Computed values

## BH₃ on F/Mo(321) at an F precoverage of 10.8 atoms/nm², in-plane cell area 1.11 nm²
rev-vdW-DF2 results
remark: the layer rearranges into a higher form than its reference, and a lower one may exist
sum of net atomic Bader charges over the adsorbate: -0.61 e
ΔΦ_ads: 0.39 eV
top harmonic vibrational frequency of the adsorbed species: 2495 cm^-1

## CH₃O on the Ru(0001) surface at a p-cymene precoverage of 0.6 molecules nm⁻², 1.59 nm² cell, cymene: p-cymene
rev-vdW-DF2 results
sum of net atomic Bader charges over the adsorbate: -0.49 e
ΔΦ_ads: -0.27 eV
top harmonic vibrational frequency of the adsorbed species: 3006 cm^-1

## RhCl₃ on H/Rh(111) at an H precoverage of 11.9 atoms/nm², in-plane cell area 1.01 nm²
rev-vdW-DF2 results
sum of net atomic Bader charges over the adsorbate: -0.63 e
ΔΦ_ads: 0.26 eV
top harmonic vibrational frequency of the adsorbed species: 270 cm^-1